{"formula": "Np₃Rb₄O₁₀", "sg": "I4/mmm, #139", "xc": "r²SCAN+U", "net magnetic moment μ [μB per atom]": 0.3}
{"formula": "TcK₄O₅", "sg": "I4, #79", "xc": "r2SCAN meta-GGA", "electron band mass [m0]": 9.80}
{"formula": "spinel Ni₃O₄", "xc": "r²SCAN+U", "lightness (L*)": 62, "a* coordinate in CIELAB color space": 0.00, "CIE 1976 b* coordinate": 14, "chroma (C*_ab)": 14}
{"formula": "BeZnSe₂", "sg": "Cm, #8", "xc": "r2SCAN meta-GGA", "atomic volume [Å^3/atom]": 20}
{"formula": "InCdCsCl₆", "sg": "P312, #149", "xc": "r²SCAN+rVV10", "average net Bader charge per Cs atom [e]": 0.90, "average net Bader charge per Cd atom [e]": 1.23, "average net Bader charge per In atom [e]": 1.76, "average net Bader charge per Cl atom [e]": -0.65}
{"formula": "Cr₂Y₂Ge₂C", "sg": "C2/m, #12", "xc": "r2SCAN meta-GGA", "Fermi-level density of states [per eV per atom]": 0.30}
{"formula": "Sn₂InTe₄", "sg": "I-42d, #122", "xc": "r²SCAN+rVV10", "absorption cross section per unit volume of a small sphere in water from 400 to 700 nm [μm²/μm³]": 10, "absorption cross section per unit volume of a small sphere in water from 700 to 1350 nm [μm²/μm³]": 2.9}
{"formula": "C₈H₉NO₉Zn", "sg": "P-1, #2", "xc": "r²SCAN+rVV10", "average Bader volume of N [Å3]": 6.7, "average Bader volume of H [Å3]": 3.2, "average Bader volume of Zn [Å3]": 8.7, "average Bader volume of C [Å3]": 8.9, "average Bader volume of O [Å3]": 15.3}